Calculated properties

Calculations on HfZr3O8 (Amm2, #38) with WC yield an electron effective mass of 0.82 m_0.

Calculations on SnGeSi2O8 (P3, #143) (+2.4% biaxial strain in the (0001) plane, other dimensions held) with DFT-r2SCAN yield an average nearest-neighbor distance of 1.651 Å, a minimum distance from Ge to its nearest neighbors of 1.723 Å and a maximum first-shell Ge–neighbour separation r_max of 1.735 Å.

Calculations on RuNi2Cu2 (C2/m, #12) (-3% biaxial strain in the (100) plane) with DFT-PBEsol yield a D(E) averaged from about 0.2 eV below to about 0.2 eV above E_F of 1.131 states/eV per atom, a spin polarisation in the vicinity of the Fermi level of -20.64 %, a maximum site-projected spin moment of 0.902 μ_B, a strain-induced change in total energy of 18.38 meV atom⁻¹ and an average in-plane stress (tensile positive) of -8.900 GPa.

Calculations on CaSc2Sn2 (P4mm, #99) with PET-OMAD-S (machine-learned potential) (remark: without LO-TO splitting) yield a highest phonon wavenumber at q = 0 (without LO–TO splitting) of 250 cm⁻¹.